Within r²SCAN, Hf₂NbO₆ [P2₁/c] is found to have a cell volume per atom of 11 Å³ per atom.

Y2CoSe2F4 [P63/mmc] was studied in r2SCAN+rVV10, where its cell volume per atom equals 16 Å³ per atom.

Within r2SCAN+U+rVV10, Zn2MnSnO6 [C2] is found to have a cell volume per atom of 11 Å³ per atom.

Within PBEsol, Ir₂OsO₆ [P4₂/mnm] is found to have a cell volume per atom of 11 Å³ per atom.

Within PBEsol, Ni5Pd2Cu [P4/mmm] is found to have a cell volume per atom of 12 Å³ per atom.

Ni3BiN [I4/mmm] was studied in r2SCAN+rVV10, where its cell volume per atom equals 14 Å³ per atom.

Within r2SCAN+U, CuMnTeO₄F₂ [Pna2₁] is found to have a cell volume per atom of 12 Å³ per atom.

YAg₃PdO₄ [P4/nmm] was studied in r²SCAN, where its cell volume per atom equals 16 Å³ per atom.

Within HSE06, BaSr2Tc3O9 [Imma] is found to have a cell volume per atom of 13 Å³ per atom.

CuAlSn₂O₆ [Pc] was studied in r2SCAN+rVV10, where its cell volume per atom equals 12 Å³ per atom.

Within r²SCAN, MnRu₃Si₄ [P2₁] is found to have a cell volume per atom of 13 Å³ per atom.

Within r²SCAN, Mg₃W₅Ag₂ [P4/nmm] is found to have a cell volume per atom of 17 Å³ per atom.

Within r²SCAN, Cu₅ScO₄ [P2/c] is found to have a cell volume per atom of 12 Å³ per atom.

Within r²SCAN, Mg₅Si [P4/nmm] is found to have a cell volume per atom of 22 Å³ per atom.

Within r²SCAN, Co₃Rh₄Pt [P4/mmm] is found to have a cell volume per atom of 13 Å³ per atom.

Within r2SCAN+U, CoPtGa₂O₆ [Pbcn] is found to have a cell volume per atom of 11 Å³ per atom.

Bi2FeO5 [P1] was studied in r2SCAN+U+rVV10, where its cell volume per atom equals 13 Å³ per atom.

SrNbVO6 [P21/c] was studied in r2SCAN+rVV10, where its cell volume per atom equals 14 Å³ per atom.

Within r²SCAN, MgCu [Pm3̄m] is found to have a cell volume per atom of 15 Å³ per atom.

Within r2SCAN+rVV10, RuIrTeO₆ [P2₁] is found to have a cell volume per atom of 12 Å³ per atom.

Within r2SCAN+rVV10, Sc₂V₃Sb₄ [Cm] is found to have a cell volume per atom of 22 Å³ per atom.

FeSc3O6 [R-3] was studied in r2SCAN+U, where its cell volume per atom equals 12 Å³ per atom.

LiV₃Mo₆N₁₂ [P2₁/c] was studied in PBEsol, where its cell volume per atom equals 10 Å³ per atom.

In₂SiO₅ [Pnma] was studied in r²SCAN, where its cell volume per atom equals 13 Å³ per atom.